Tl₂RbCsBr₄ (P2/m) | r²SCAN+rVV10 | number of electrons in occupied 5p states per Cs atom: 6.0 | occupied Cs 5p band centre relative to the VBM: -7.08 eV | number of electrons in occupied 4p states per Rb atom: 6.0 | occupied Rb 4p band centre relative to the VBM: -9.75 eV | number of electrons in occupied 6s states per Tl atom: 2.0 | occupied Tl 6s band centre relative to the VBM: -3.42 eV
RaCs₆I₈ (R3̄) | r²SCAN+rVV10 | number of electrons in occupied 5p states per Cs atom: 6.0 | occupied Cs 5p band centre relative to the VBM: -7.15 eV | number of electrons in occupied 5p states per I atom: 5.8 | occupied I 5p band centre relative to the VBM: -0.66 eV
Al₄RhBaSi₂ (P4/mmm) | r2SCAN meta-GGA | number of electrons in occupied 3p states per Si atom: 3.2 | DOS-weighted average of E − E_F over occupied Si 3p states: -3.37 eV
C₃₂H₂₆O₈ (P1̄) | r²SCAN+rVV10 | number of electrons in occupied 2p states per C atom: 2.7 | occupied C 2p band centre relative to the VBM: -5.27 eV | number of electrons in occupied 1s states per H atom: 0.7 | occupied H 1s band centre relative to the VBM: -6.02 eV | number of electrons in occupied 2p states per O atom: 4.4 | occupied O 2p band centre relative to the VBM: -5.18 eV
VMnFeSi (F-43m) | r2SCAN meta-GGA | number of electrons in occupied 3p states per Si atom: 3.1 | DOS-weighted average of E − E_F over occupied Si 3p states: -4.70 eV
Hf2ZrSn (Cmcm) | r2SCAN meta-GGA | number of electrons in occupied 5p states per Sn atom: 3.1 | DOS-weighted average of E − E_F over occupied Sn 5p states: -2.54 eV
Pt₈LaCaB₂ (P6/mmm) | r2SCAN meta-GGA | number of electrons in occupied 5d states per La atom: 2.0 | DOS-weighted average of E − E_F over occupied La 5d states: -3.02 eV | number of electrons in occupied 4f states per La atom: 0.2 | DOS-weighted average of E − E_F over occupied La 4f states: -1.97 eV | number of electrons in occupied 5d states per Pt atom: 9.0 | DOS-weighted average of E − E_F over occupied Pt 5d states: -3.48 eV
UMg₂Tl₃Te₆ (C2/m) | r²SCAN+rVV10 | number of electrons in occupied 6s states per Tl atom: 1.9 | occupied Tl 6s band centre relative to the VBM: -4.63 eV | number of electrons in occupied 6p states per Tl atom: 1.1 | number of electrons in occupied 6d states per U atom: 2.6 | number of electrons in occupied 5f states per U atom: 2.9 | occupied U 5f band centre relative to the VBM: -0.74 eV
GaAuPt (Imm2) | r2SCAN meta-GGA | number of electrons in occupied 5d states per Pt atom: 9.0 | DOS-weighted average of E − E_F over occupied Pt 5d states: -3.45 eV | number of electrons in occupied 5d states per Au atom: 9.7 | DOS-weighted average of E − E_F over occupied Au 5d states: -4.44 eV | number of electrons in occupied 4s states per Ga atom: 1.3 | DOS-weighted average of E − E_F over occupied Ga 4s states: -7.01 eV
Rb₆ICl₅ (C2/m) | r²SCAN+rVV10 | number of electrons in occupied 4p states per Rb atom: 6.0 | occupied Rb 4p band centre relative to the VBM: -8.87 eV | number of electrons in occupied 5p states per I atom: 5.7 | occupied I 5p band centre relative to the VBM: -0.10 eV | number of electrons in occupied 3p states per Cl atom: 5.8 | occupied Cl 3p band centre relative to the VBM: -0.95 eV
MnCuO₃F (C2/m) | r²SCAN+U | number of electrons in occupied 2p states per F atom: 5.6 | DOS-weighted average of E − E_F over occupied F 2p states: -3.97 eV
C12H34Cl2N2O2 (P-1) | r²SCAN+rVV10 | number of electrons in occupied 2p states per N atom: 2.5 | occupied N 2p band centre relative to the VBM: -5.66 eV | number of electrons in occupied 3p states per Cl atom: 5.7 | occupied Cl 3p band centre relative to the VBM: -0.16 eV